Task: estimate the harmonic transition-state theory on RPBE//rev-vdW-DF2 result for cyclo[CH2CH2CH2CH2CH2CH2CHCH]* → cyclo[CH2CH2CH2CHCH2CH2CHCH]* + H* on Cu(111) (remark: the reactant is unbound in this method, so this means little).
Answer: log10 of the rate constant of the forward reaction in s⁻¹ at 200 °C -5.6, log10 of the rate constant of the forward reaction in s⁻¹ at 300 °C -2.3 and log10 of the rate constant of the forward reaction in s⁻¹ at 400 °C -0.1

Q: What does harmonic transition-state theory on optB88-vdW//rev-vdW-DF2 give for the decomposition of surface-bound BH3 to surface-bound BH2 and hydrogen adatom on Mo(110) (remark: the same calculation in rev-vdW-DF2 missed its lab check on barriers)?
A: The log10 of the rate constant of the forward reaction in s⁻¹ at 200 °C is 9.8, the log10 of the rate constant of the forward reaction in s⁻¹ at 300 °C is 10.5, the log10 of the rate constant of the forward reaction in s⁻¹ at 400 °C is 11.0, the log10 of the reverse reaction rate per site in s⁻¹ at unit coverages and 300 °C is 7.9 and the base-10 logarithm of the reactive sticking coefficient at 300 °C is 0.0.

Q: What does harmonic transition-state theory on r²SCAN+rVV10//rev-vdW-DF2 give for MoO(OH)Cl2* + H* → MoOCl2* + H2O* on Si-terminated Mo3Si(110) (remark: the same calculation in rev-vdW-DF2 missed its lab check on barriers; a lower path, on which other bonds change too, may exist; only an estimate, as no saddle converged)?
A: The common logarithm of the rate constant of the forward reaction in s⁻¹ per site, at 200 °C and unit coverages is -5.2, the common logarithm of the rate constant of the forward reaction in s⁻¹ per site, at 300 °C and unit coverages is -1.8, the common logarithm of the rate constant of the forward reaction in s⁻¹ per site, at 400 °C and unit coverages is 0.5 and the log10 of the reverse reaction rate per site in s⁻¹ at unit coverages and 300 °C is 0.9.

Task: estimate the harmonic transition-state theory on optB88-vdW//rev-vdW-DF2 result for the dissociation step Al(CH3)3(ad) → Al(CH3)2(ad) + CH3(ad) on Ru(0001) precovered with 5.9 × 10¹⁴ CH3/cm² (slab area 1.02 × 10⁻¹⁴ cm² per cell) (remark: the same calculation in rev-vdW-DF2 missed its lab check on clean surfaces' barriers; the layer rearranges into a higher form than its reference, and a lower one may exist; may be too fast, as any rise to the separated fragments isn't counted).
Answer: log10 of the rate constant of the forward reaction in s⁻¹ at 200 °C 10.4, log10 of the rate constant of the forward reaction in s⁻¹ at 300 °C 11.0, log10 of the rate constant of the forward reaction in s⁻¹ at 400 °C 11.4 and log₁₀ of the reaction probability per gas-surface collision at 300 °C, without blocking by the layer 0.0

Q: What does harmonic transition-state theory on rev-vdW-DF2 give for AlH(N(CH3)3)* → Al(N(CH3)3)* + H* on Ir(111) (remark: this method missed its lab check on barriers; a bond is so stretched that an adsorbate may be little more than its pieces)?
A: The log10 of the rate constant of the forward reaction in s⁻¹ at 200 °C is 12.2, the log10 of the rate constant of the forward reaction in s⁻¹ at 300 °C is 12.4 and the log10 of the rate constant of the forward reaction in s⁻¹ at 400 °C is 12.5.

Q: What does harmonic transition-state theory on r²SCAN+rVV10//rev-vdW-DF2 give for the reaction cyclo[CH2CH2CH2CH2CH2CH2CH2CH2]* → cyclo[CH2CH2CH2CH2CH2CH2CH2CH]* + H* on Rh(211) (remark: the same calculation in rev-vdW-DF2 missed its lab check on barriers; the slab's lower magnetic state isn't used)?
A: The log10 of the rate constant of the forward reaction in s⁻¹ at 200 °C is 8.9, the log10 of the rate constant of the forward reaction in s⁻¹ at 300 °C is 9.6, the log10 of the rate constant of the forward reaction in s⁻¹ at 400 °C is 10.1, the log10 of the reverse reaction rate per site in s⁻¹ at unit coverages and 300 °C is 6.4 and the base-10 logarithm of the reactive sticking coefficient at 300 °C is 0.0.

Task: estimate the harmonic transition-state theory on optB88-vdW//rev-vdW-DF2 result for cyclo[C(CHCH3)CHCHCHCH]_ad + O_ad → cyclo[C(CHCH2)CHCHCHCH]_ad + OH_ad on the (111) surface of Ni (remark: the same calculation in rev-vdW-DF2 missed its lab check on barriers).
Answer: common logarithm of the rate constant of the forward reaction in s⁻¹ per site, at 200 °C and unit coverages 1.0, common logarithm of the rate constant of the forward reaction in s⁻¹ per site, at 300 °C and unit coverages 3.1, common logarithm of the rate constant of the forward reaction in s⁻¹ per site, at 400 °C and unit coverages 4.6 and log10 of the reverse reaction rate per site in s⁻¹ at unit coverages and 300 °C 3.7

Task: estimate the harmonic transition-state theory on r²SCAN+rVV10//rev-vdW-DF2 result for Mo(OH)_ads + H_ads -> Mo_ads + H2O_ads on t-MoSi2(112) (Si-terminated) (remark: the same calculation in rev-vdW-DF2 missed its lab check on barriers; the saddle is only one stage's, and another may be higher; DFT didn't follow the whole path).
Answer: common logarithm of the rate constant of the forward reaction in s⁻¹ per site, at 200 °C and unit coverages -6.3, common logarithm of the rate constant of the forward reaction in s⁻¹ per site, at 300 °C and unit coverages -3.0, common logarithm of the rate constant of the forward reaction in s⁻¹ per site, at 400 °C and unit coverages -0.6 and log10 of the reverse reaction rate per site in s⁻¹ at unit coverages and 300 °C 12.5